monoclinic ReKCs4O6 in C2/m
functional: DFT-r2SCAN
average electron effective mass: 1.00 m0

rhombohedral CuSe3I in R-3m
functional: r²SCAN+rVV10
average electron effective mass: 0.48 m0

tetragonal PtLa2O2 in I4/mmm
functional: DFT-r2SCAN
average electron effective mass: 0.58 m0

V2I3Br3 in Pm
functional: r²SCAN+U+rVV10
average electron effective mass: 5.20 m0

monoclinic Bi2NdK3Se6 in C2/m
functional: r²SCAN+rVV10
average electron effective mass: 0.60 m0

orthorhombic SnIn4Se7 in Pmn21
functional: r²SCAN+rVV10
average electron effective mass: 0.81 m0

orthorhombic InMnF5 in Immm
functional: r²SCAN+U
average electron effective mass: 0.52 m0

monoclinic BiLi2SbTe4 in P2/m
functional: r²SCAN+rVV10
average electron effective mass: 0.25 m0

monoclinic lithium erbium tetraphosphate (LiErP4O12) in C2/c
functional: DFT-r2SCAN
average electron effective mass: 0.53 m0

monoclinic VInZn2O6 in C2/c
functional: DFT-r2SCAN
average electron effective mass: 1.60 m0

RbOH·3H2O in P21/c
functional: r²SCAN+rVV10
average electron effective mass: 0.50 m0

Sr2MnZrS5 in Cmc21
functional: DFT-r2SCAN
average electron effective mass: 0.67 m0

tetragonal Pt2BiLiO4 in P4/nmm
functional: DFT-r2SCAN
average electron effective mass: 0.37 m0

tetragonal AlAuAt4 in I-4
functional: r²SCAN+rVV10
average electron effective mass: 0.19 m0

monoclinic UCdNa2S4 in P2/m
functional: DFT-r2SCAN
average electron effective mass: 4.60 m0

monoclinic In2TlK3Cl6 in C2/m
functional: r²SCAN+rVV10
average electron effective mass: 0.51 m0

tetragonal AuCs2Br in P4/mmm
functional: r²SCAN+rVV10
average electron effective mass: 0.41 m0

triclinic V2MgBa2Si4O14 in P1
functional: r²SCAN+U
average electron effective mass: 37.00 m0

orthorhombic MgCeN2 in Pnma
functional: DFT-r2SCAN
average electron effective mass: 11.00 m0

hexagonal calcium fluoride phosphate (Ca5(PO4)3F) in P63/m
functional: DFT-r2SCAN
average electron effective mass: 0.55 m0

tetragonal ferric vanadate (FeVO4) in I-4
functional: r²SCAN+U
average electron effective mass: 2.80 m0

rhombohedral BiSiTe3 in R-3
functional: HSE06 + SOC
average electron effective mass: 0.14 m0

Sr2CuWO6 in C2/m
functional: DFT-r2SCAN
average electron effective mass: 4.10 m0

Ag3(SO4)Cl in P-43m
functional: DFT-r2SCAN
average electron effective mass: 0.40 m0